| crystal | space group | case | theory | remark | result |
|---|---|---|---|---|---|
| gas-phase reaction Si(GeH3)(OMe)3 → Si(OMe)3 + GeH3 | - | - | ωB97M-V//PBE0-D3(BJ) | - | enthalpy of bond dissociation at 298 K 323.3 kJ/mol; free energy change ΔG for the reaction at 298 K, 1 bar 276 kJ/mol; free energy change ΔG for the reaction at 500 K, 1 bar 242 kJ/mol; free energy change ΔG for the reaction at 700 K, 1 bar 209 kJ/mol |
| pristine Mo(110) | - | C atom (bonded to H, N and C, and to Mo of the surface; one of 2 alike) of intact adsorbed pyrrole, adsorption density 0.89 nm⁻² | RPBE ΔSCF on r²SCAN+rVV10 geometries | its lab check passed, but had no case like this | C 1s binding energy (referenced to the Fermi level, calibrated to one measured line) 284.78 eV |
| Al(111) slab, initially bare, with F surface coverage of 1.2 atoms per square nanometre | - | 0.83 nm² slab cell | r²SCAN+rVV10 | - | q_Al from Bader analysis before modification, averaged over surface Al that will bond to 1 added F 0.01 e; Q$_{Bader}$ (mean, after modification) of surface Al bonded to 1 added F 1.07 e; pre-modification average Al–Al back-bond distance (bonds that remain unbroken) at surface Al sites that bind 1 added F 2.833 Å; average length of the unbroken Al–Al back bonds after surface modification, for surface Al atoms with 1 added F attached 2.967 Å |
| monoclinic hafnia | P2$_1$/c | Si$_{\mathrm{Hf}}$-N$_{\mathrm{O}}$ complex, charge 0, spin 1/2, on the O site with 4 Hf at a mean 2.20 Å, about C1 symmetry, nucleus: N with 1 Si at 1.77 Å and 3 Hf at 2.38 to 2.78 Å, part of the defect and with the most spin | PBEsol on HSE06 geometries | this charge is never the stable one | isotropic part of the nitrogen-14 hyperfine tensor 20.1 MHz; b(¹⁴N) in A∥ = a + 2b 30.6 MHz; ¹⁴N NQCC 4.09 MHz; spin density integrated over the atom's Voronoi cell 0.671 electrons |
| low quartz (silicon dioxide) | - | Al$_{\mathrm{Si}}$, μ$_{tot}$(q = 0) = 1 μB, μ$_{tot}$(q = -1) = 0 μB | r2SCAN | such energies were too low in their lab check | E$_{em}$^vert (e⁻ capture, initial q = 0) 5.13 eV; vertical photoionisation energy for hole release from charge state 0 1.48 eV |
| (2×1)-reconstructed Si(100) surface with one Si–NH$_2$ and one Si–H per dimer, all Si–NH$_2$ on the same side of the row | - | C atom (in C5H8O2; bonded to O and 2 C, and to Si of the surface) of reacted acetylacetone (enol) (inserted into a surface Si-Si bond), adsorption density 0.85 nm⁻² | HSE06 ΔSCF on r²SCAN+rVV10 geometries | other products may be lower | C 1s XPS binding energy referred to the vacuum level of the surface before adsorption and calibrated to a single measured peak 290.35 eV |
| polar orthorhombic (Pca21) ZrO2 with Sr on 3.12% of the cation sites and Ta on 6.25% of the cation sites | - | stress-free, one quasi-random Zr29Ta2SrO64 cell | LDA | not checked against measurements | Hill average of the bulk modulus, K$_H$ 217 GPa; G$_H$ 106 GPa |
| β-gallium(III) oxide | C2/m | W$_{\mathrm{Ga}}$, Ga_oct site, q = +3, 1×10²⁰ defects cm⁻³, T = 300 K, RTA without phonon-electron scattering | r²SCAN + T-matrix and Boltzmann transport | this method missed its lab check on dopants that give free carriers; the defect's scattering is probably a little low; the change in the bonds probably reaches beyond the atoms calculated | 50% accumulation frequency of the lattice thermal conductivity 2.2 THz; phonon mean free path at 50% cumulative thermal conductivity 34 nm |
| Pd5Cu5B2 | F-43m | r2SCAN structure | r²SCAN + Boltzmann transport with a constant mean free path | not checked against measurements | Δρ$_⊥$/ρ$_0$ (orbital, averaged over three axes, Bλ = 100 T·nm) 5.1 %; Δρ$_⊥$/ρ$_0$ (orbital, averaged over three axes, Bλ = 1000 T·nm) 81 %; orbital Δρ/ρ (B ∥ I, three-axis average, Bℓ = 100 T nm) 1.1 %; orbital Δρ/ρ (B ∥ I, three-axis average, Bℓ = 1000 T nm) 13 % |
| amorphous In-Ga-O with In:Ga = 1:1 | - | O atom (bonded to 1 In and 2 Ga; to 2 In and 2 Ga without the defect; 2.35 Å from the defect) at an O vacancy (charge +2; the missing O was bonded to 3 In and 1 Ga; nearest metals In at 2.2 Å, Ga at 2.3 Å, In at 2.5 Å, In at 2.6 Å and Ga at 3.8 Å) | HSE06 on r²SCAN geometries | such values missed their lab check; a learned potential made the glass | ¹⁷O quadrupole coupling constant (C_Q) 4.35 MHz |
| outward diffusion of O at the Ni-terminated δ-Ni2Si(100) surface | - | axes b < a < c, the most weakly bound atom of an adsorbed layer of 5.7 O atoms/nm² (3 per cell), with the others left on the surface, from its most stable site 2.15 to 4.3 Å deep to that up to 2.15 Å deep | BEEF-vdW + harmonic transition-state theory on rescaled rev-vdW-DF2 geometries and vibrations | not checked against measurements; a whole plane shifted sideways, so it may depend on the slab's size | log10 k (k in s⁻¹) at 200 °C 0.7; log10 k (k in s⁻¹) at 300 °C 2.8; log10 k (k in s⁻¹) at 400 °C 4.2 |
| a-Si$_3$N$_4$ surface at coverages of 4.3 nm⁻² for NH$_2$ and 4.3 nm⁻² for NH | - | surface Si atom (bonded to 3 N, and to F of the adsorbate; 1.3 Å below the adsorbate-free surface's top heavy atom) beside reacted MoF6 (split into F5Mo (on N) and F (on Si)), adsorption density 0.86 nm⁻² | r²SCAN+rVV10 | one small patch, and a learned potential made the glass; the surface is metastable, as it has a lower form; other products may be lower | min. Si-N bond distance 1.70 Å; distance from Si to its farthest bonded N neighbor 1.72 Å; bond length between surface Si and adsorbate F 1.60 Å |
| ilmenite LaScO$_3$ | - | at zero stress | PBEsol | not checked against measurements; the ilmenite-type cell's phonons weren't tested | total energy referenced to the perovskite polymorph 664.4 meV per formula unit |
| gas-phase ion-pair formation e⁻ + Et2S → CH3CHSCH2CH3⁺ + H⁻ + e⁻ | - | parent molecule: diethyl sulfide | PBE0-D3(BJ)//ωB97X-D3(BJ) | not checked against measurements | 0 K thermochemical limit for the reaction 9.52 eV |
| electron-induced dipolar dissociation of gaseous SnBrI$_3$ into Br⁻ and SnI$_3$⁺ | - | - | ωB97M-V//ωB97X-D3(BJ) | not checked against measurements | 0 K thermochemical limit for the reaction 7.32 eV |
| the reaction Ti(NH3)Cl4* → Ti(HCl)(NH2)Cl3* on N/Ti-terminated TiN(100) | - | - | harmonic transition-state theory on r²SCAN+rVV10//rev-vdW-DF2 | the same calculation in rev-vdW-DF2 missed its lab check on barriers | log10 of the rate constant of the forward reaction in s⁻¹ at 200 °C -3.1; log10 of the rate constant of the forward reaction in s⁻¹ at 300 °C -0.4; log10 of the rate constant of the forward reaction in s⁻¹ at 400 °C 1.4; log10 of the reverse rate constant in s⁻¹ at 300 °C 10.6 |
| a-Al$_2$O$_3$ slab with 7.2 surface OH per nm² | - | (cyclopentadienyl)indium adsorbed, in-plane cell area 1.11 nm² | HSE06-D3(BJ)//r²SCAN+rVV10 | not checked against measurements; one patch of a glass that a learned potential made; the adsorbed molecule has a nearly broken bond; the slab has a lower form | E$_{ads}$ of the molecule (negative = bound) -0.98 eV |
| initially bare surface of amorphous InGaZnO$_4$ with sulfur replacing 12.0 oxygen atoms per square nanometer | - | 1.16 nm² slab cell | r²SCAN+rVV10 | a rebuilt layer, which a real surface needn't reach; one patch of a glass that a learned potential made; the slab may be too thin | N$_{broken}$ (back bonds, per cell) 2 |
| alpha-germanium monoselenide | Pnma | W$_{\mathrm{Ge}}$ | r²SCAN+rVV10 | this charge state isn't settled | d$_{NN}$(W–Se) at q = +1 2.54 Å; off-center distance of the W dopant, charge state +1 0.87 Å; d$_{NN}$(W–Se) at q = 0 2.52 Å; off-center distance of the W dopant, charge state 0 0.92 Å; d$_{NN}$(W–Ge) at q = -1 2.50 Å; off-center distance of the W dopant, charge state -1 0.94 Å |
| dissociative attachment process e + HCS → H⁻ + CS in the gas phase | - | - | ωB97M-V//ωB97X-D3(BJ) | not checked against measurements | 0 K thermochemical limit for the reaction 1.39 eV |
| Si$_{27}$C$_{18}$O$_{45}$H$_{54}$ model of organosilicate glass (SiCOH) with a methyl-to-silicon ratio of 2:3 | - | reaction Si-CH3 + NH3 → Si-NH2 + CH4 of one molecule with one Si-CH3 bond, before reaction, with the molecule adjacent to one 1.83 Å bond selected for low transition-state energy, the Si under attack bound to 3 O and 1 C, the leaving C to 3 H and 1 Si at 110°, 110° and 113° from the bond | r²SCAN+rVV10 | the glass is a bond-switching model | internuclear distance r between the attacked silicon and the leaving carbon 1.88 Å; Si(attacked)–N(molecule) distance 2.10 Å; distance between the attacking molecule's nitrogen and the transferring hydrogen 1.02 Å; C···H distance (leaving atom to transferred atom) 2.62 Å |
| N on O's site in amorphous In-Ga oxide (In:Ga = 3:1) | - | at an O site originally bonded to Ga at 1.82 Å, In at 2.23 Å, In at 2.24 Å | HSE06 | a learned potential made the glass; not checked against measurements, and a related check on crystals missed; a single hole may be bound too weakly; one site in one model | E$_{CBM}$ - E(0/+1) 0.41 eV; E$_{CBM}$ - E(-1/0) 0.54 eV; E(0/+1) - E$_{VBM}$ 1.86 eV; E(-1/0) - E$_{VBM}$ 1.73 eV |
| interstitially incorporated H close to where the HfO$_2$/SiO$_2$ stack meets a strained Si$_{0.5}$Ge$_{0.5}$(001) layer pseudomorphic to Si | - | 0.3 Å into the Si0.5Ge0.5 from interface 1, the upper (001) face of Si0.5Ge0.5 against SiO2, bonded to 1 Ge + 1 Si at charge +1, bonded to 1 Si at charge -1 | r2SCAN | one site in one model; the same calculation in HSE06 missed its lab check | energy of the +1/-1 transition level relative to the valence-band edge of Si$_{0.5}$Ge$_{0.5}$ 0.10 eV |
| amorphous In-Zn-O with In:Zn = 1:3 | - | O atom (bonded to 4 Zn; 3.03 Å from the defect) at interstitial H (charge -1; as a hydroxyl; nearest metals Zn at 2.2 Å, Zn at 2.4 Å, Zn at 2.4 Å, In at 2.6 Å and Zn at 2.7 Å) | LAK on r²SCAN geometries | such values missed their lab check; a learned potential made the glass; it may ionize in a larger cell; metals trap two of the electrons, and in HSE06 such forms are almost never as stable as charge +1; includes a lasting rearrangement of the glass | ¹⁷O quadrupole coupling constant (C_Q) -3.05 MHz |